Calculated properties

- SrCaIr2Si2 in P4mm, neutral Ir vacancy, 24-atom cell, from the pure elements: PET-MAD-S 1.6 (machine-learned potential) E_form 2.47 eV
- hexagonal Fe5Ge3 in P6_3/mcm, Al_{Fe} (8-fold site), 1 in 20: r2SCAN lattice parameter a 7.082 Å, unit-cell edge length c 4.839 Å, average bond length at the dopant site (8 nearest neighbors) 2.525 Å, per-atom volume change ΔV/V_0 1.826 %
- tetragonal Nb5VW4 in P4/mmm, (1 0 1) slab, 9.4 Å film: r2SCAN surface formation energy 3.29 J m-2
- rhombohedral MnCr2GeS6 in R3, Cu_{i}[0], 30-atom cell: HSE06 calculated energy gap between occupied and unoccupied states 0.000 eV, total spin magnetic moment of the cell 32 μB, maximum spin magnetic moment on a single atom 4.435 μB
- monoclinic calcium orthovanadate (Ca3V2O8) in C2/m: r2SCAN V–neighbour distance averaged over the 4 closest atoms 1.712 Å
- Ti2NbAl9 in Immm, (001) surface, 11.5 Å film: r²SCAN+rVV10+SOC (remark: doubtful: it includes the strain energy of another functional's geometry) surface formation energy 2.15 J m-2
- monoclinic WSSe in Pm, 2D sheet, 4 layers: r²SCAN+D3(BJ) (remark: doubtful) electron affinity 4.02 eV
- trigonal MgYCuP2 in P3m1: r2SCAN m_h* (harmonic average over directions) 0.277 m_0
- Ba2CuF6 in Cmce, neutral Cu vacancy, 36-atom cell, from the pure elements: optPBE-vdW (remark: doubtful: it includes the strain energy of another functional's geometry) E_form 3.39 eV
- NbAu4 in I4/mmm, (101) surface, 11.4 Å film: PBEsol work function 4.91 eV
- wurtzite cadmium oxide, (11-20) slab, 9.1 Å film: LDA (remark: doubtful: it includes the strain energy of another functional's geometry) surface formation energy 0.98 J m-2 [measured: CdO (Fm-3m): mean surface energy = 0.5 J/m² (rough surface enthalpy from heat of dissolution of powder, heat of solution calorimetry)]
- wolframite-type MgWO4 in P2/c, Mn substituting for Mg, 1 in 4: r2SCAN (remark: doubtful: differences from other cells or methods may come from unequal k-meshes, smearings or other settings) maximum spin magnetic moment on a single atom 4.237 μB
- Ta3Nb2Fe in Cmmm, (010) surface, 13.5 Å film: PBEsol surface formation energy 2.64 J m-2
- spinel magnesium indium selenide, Se_{i}[0], 28-atom cell, from the pure elements: rev-vdW-DF2 (remark: doubtful: it includes the strain energy of another functional's geometry) E_form 1.56 eV
- cubic CuTeSe in P2_13, (1 1 0) slab, 8.9 Å film: HSEsol calculated band gap E_g 0.00 eV [measured: bulk CuTeSe (phase not stated): band gap = 0 eV (a metal, no gap)]
- rhombohedral BaRhPt2Ga4 in R-3m, Cu_{Rh}, 1 in 4: HSE06 near-Fermi-level density of states (DOS, window half-width ≈ 0.4 eV) 0.298 states/eV per atom